{"compound": "UIn3", "space_group": "Pm-3m", "method": "DFT-r2SCAN", "unscreened plasma energy of free electrons [eV]": 4.94, "lowest plasmon [eV]": 12.54, "plasmonic quality −ε1/ε2 at 633 nm": 0.21, "sunlight absorbed by an opaque piece [%]": 37, "daylight through a 10 nm film [%]": 16, "mean interband ε2 from 800 to 2500 nm": 29}
{"compound": "Hf5C4O", "space_group": "C2/m", "method": "DFT-r2SCAN", "formation energy [eV per atom]": -1.47}
{"compound": "UBrF2", "space_group": "Cmcm", "method": "r2SCAN+U", "other spins edge below the valence band top [eV]": 2.50, "other spins edge above the conduction band bottom [eV]": 0.78}
{"compound": "Ba2RhPd3In4", "space_group": "P-4m2", "method": "DFT-r2SCAN", "width of hyperbolic range [eV]": 0.00, "mean interband ε2 from 800 to 2500 nm": 39}
{"compound": "La2CoRhO6", "space_group": "C2/m", "method": "r2SCAN+U", "volume [Å³ per atom]": 12.3}
{"compound": "Sc2Mn3Ir", "space_group": "P6_3/mmc", "method": "DFT-r2SCAN", "formation energy [eV per atom]": -0.45}
{"compound": "YAg7Zn5", "space_group": "Imm2", "method": "DFT-r2SCAN", "states at the Fermi level [per eV per atom]": 0.37}
{"compound": "quaternary Heusler MnFeNiGa", "method": "DFT-r2SCAN", "formation energy [eV per atom]": -0.17}
{"compound": "C12H11CuIN3O", "space_group": "P-1", "method": "DFT-HSE06", "computed band gap [eV]": 2.82}
{"compound": "Mg8Sn2Si", "space_group": "C2/m", "method": "DFT-r2SCAN", "field gradient Vzz (Sn) [×10²¹ V/m²]": 13.4, "field gradient's asymmetry (Sn)": 0.40, "field gradient Vzz (Si) [×10²¹ V/m²]": 3.25, "field gradient's asymmetry (Si)": 0.27}
{"compound": "Cs2LaMg3F12", "space_group": "R-3m", "method": "DFT-r2SCAN", "magnetisation [T]": 0.040, "spin polarisation at Fermi level [%]": -100}
{"compound": "CsRb2AuO", "space_group": "P4/mmm", "method": "r2SCAN+rVV10", "electrons per atom (filled shells, O 2p)": 5.4, "band centre from the Fermi level (filled shells, O 2p) [eV]": -0.80}